Task: estimate the HSE06 on r2SCAN+rVV10 geometries result for 4H-type SrSnO3 (no external stress) (remark: not checked against measurements; the 4H hexagonal cell's phonons weren't tested).
Answer: total energy with respect to the perovskite phase 435.9 meV per formula unit

Q: What does r2SCAN meta-GGA give for an In atom (bonded to 5 O; 3.79 Å from the defect) at an O vacancy holding two H (charge 0; as two H on metals; the missing O was bonded to 2 In, 1 Ga and 1 Zn; nearest metals Zn at 2.0 Å, Ga at 2.4 Å, In at 2.5 Å, In at 2.5 Å and Ga at 3.3 Å) in low-density a-InGaZnO4 model with ρ = 4.75 g·cm⁻³ (remark: not checked against measurements; a learned potential made the glass; with the core hole its sign may differ)?
A: The initial-state In 1s core-level binding energy shift relative to the In average in the defect-free film is -0.01 eV and the defect-induced initial-state shift in the In 1s binding energy of the same atom is 0.08 eV.

Q: What does r2SCAN ΔSCF on r2SCAN+rVV10 geometries give for a Cl atom (bonded to Si; Cl-Si 2.06 Å; one of 2 alike) of intact adsorbed SiCl4 on OH-terminated amorphous Al2O3 (7.2 OH nm⁻²) (adsorbed at a surface density of 0.90 × 10¹⁴ per cm²) (remark: its lab check passed, but had no case like this; one small patch, and a learned potential made the glass; the surface is metastable, as it has a lower form; a bond of the surface opens)?
A: The binding energy E_b of the chlorine 2p3/2 level with respect to the vacuum level of the surface without adsorbates (calibrated to one measured line) is 204.61 eV.

Task: estimate the rev-vdW-DF2 result for *CH2NH → *CHNH + *H over Mo(110).
Answer: carbon-hydrogen distance in the activated complex (bond being broken) 1.50 Å, magnitude of the TS imaginary frequency with the slab atoms held fixed 872 cm⁻¹, net atomic Bader charges summed over the adsorbate in the transition state -1.04 e and zero-point energy correction to the forward activation energy -0.12 eV

Q: What does HSE06 on r2SCAN geometries give for an In atom (neighbours O at 2.12, 2.15, 2.16, 2.18 and 2.25 Å; H at 2.12 Å; nearest metal In at 3.19 Å; 2.12 Å from the defect) at interstitial H (charge 0; as H on metal; nearest metals Zn at 1.7 Å, In at 2.1 Å, Zn at 3.0 Å, Zn at 3.3 Å and In at 3.4 Å) in non-crystalline In-Zn oxide of metal composition In:Zn = 2:1 (remark: a learned potential made the glass; the structure isn't a minimum in HSE06; this method's Ga and In couplings were 30 to 70% too small in two measured radicals; the isotropic part lacks core polarization; this form is never the stable one in HSE06)?
A: The ¹¹⁵In Fermi contact hyperfine coupling is -284 MHz, the A_min(¹¹⁵In) (hyperfine principal value of smallest magnitude) is -255 MHz, the ¹¹⁵In hyperfine coupling tensor principal component (intermediate in magnitude) is -297 MHz and the principal ¹¹⁵In hyperfine coupling constant of greatest magnitude is -301 MHz.

Q: What does scalar-relativistic r2SCAN give for a two-atom system of uncharged C and Na in free space (for the lowest-energy unrestricted determinant found)?
A: The twice the total spin projection (2S_z) at 0.3 Å is 3, the twice the total spin projection (2S_z) at 0.35 Å is 3, the twice the total spin projection (2S_z) at 0.4 Å is 3, the twice the total spin projection (2S_z) at 0.45 Å is 3, the twice the total spin projection (2S_z) at 0.5 Å is 3 and the twice the total spin projection (2S_z) at 0.6 Å is 3.

Q: What does r2SCAN meta-GGA give for the 28 Ga atoms in amorphous 2:2:1 indium-gallium-zinc oxide (no defects, quench #7) (remark: not checked against measurements; a learned potential made the glass)?
A: The standard deviation of per-atom Ga 1s binding-energy shifts in the initial-state approximation is 0.29 eV, the minimum initial-state Ga 1s binding energy shift relative to the mean is -0.50 eV and the max. initial-state Ga 1s BE shift (vs. the mean of these Ga atoms) is 0.83 eV.

Task: estimate the DFT-LDA result for P21/c ZrO2 with 3.12% of the cations replaced by Sr, charge-balanced by O vacancies at 1.56% site concentration (stress-free, Zr31SrO63 SQS supercell, one configuration) (remark: not checked against measurements).
Answer: relative energy with respect to the ferroelectric Pca2_1 phase -26.7 meV per formula unit

Task: estimate the r2SCAN + T-matrix and Boltzmann transport result for Re_Ge in diamond-cubic Ge (defect charge -1, carrier-phonon scattering not included) (remark: this method missed its lab check on dopants that give free carriers).
Answer: lattice contribution to the thermal conductivity at 300 K with 1 × 10¹⁷ defects per cm³ 60.3 W m⁻¹ K⁻¹, lattice thermal conductivity at 300 K for a defect concentration of 1 × 10¹⁸ cm⁻³ 59.8 W m⁻¹ K⁻¹, k_L (300 K, defect conc. 1e19 cm⁻³) 55.5 W m⁻¹ K⁻¹, k_ph (300 K, defect conc. 1e20 cm⁻³) 39.0 W m⁻¹ K⁻¹ and κ_lat(300 K) at a defect concentration of 1×10²¹ cm⁻³ 16.8 W m⁻¹ K⁻¹

Task: estimate the LAK on r2SCAN geometries result for P6_3mc ZnO with a substitutional Hf_Zn concentration of 8.8×10²⁰ cm⁻³ (2.08% of Zn sites) (neutral dopants arranged periodically, fixed undoped r2SCAN cell, without spin-orbit interaction) (remark: the same calculation in HSE06 missed its lab check).
Answer: E_F − E_V 2.853 eV, blue shift of the absorption edge 1.569 eV, electron Drude effective mass 0.526 m_e and Drude plasma frequency 2.15 eV

Task: estimate the LC-ωPBE-D3(BJ)/SMD//B3LYP-D4 result for the aqueous cleavage of the Si-N bond of Si(CH3)2(NH2)-NHSiH3 (a cluster model of SiCN) by HF2⁻ (3 further explicit waters, etchant at 1 mol/L, associative path) (remark: this method missed its lab check; probably overstates the barrier, as another protonated group would leave first; ωB97M-V's Si-N barriers are far below those from measured etch rates).
Answer: Gibbs energy of activation at 25 °C taken as the largest increase from the reactants or any preceding minimum 74.2 kJ mol⁻¹ and log10 k (Eyring, per bond, k in s⁻¹, 25 °C, 1 M etchant) -0.2

Task: estimate the RPBE//r2SCAN+rVV10 result for the etch step *WO + *O → WO2(g) (the W is an adatom, and takes O from the terrace) on W(110) with 3.5 O/nm² on the terrace (1.13 nm^2 surface supercell) (remark: not checked against measurements).
Answer: net reaction energy after product desorption 4.64 eV, reaction energy with the products still adsorbed 0.29 eV, ΔE_des of the gaseous product 4.34 eV, reaction energy to the adsorbed product in its most stable configuration found -0.66 eV and product desorption energy, starting from its lowest-energy adsorption mode found 5.30 eV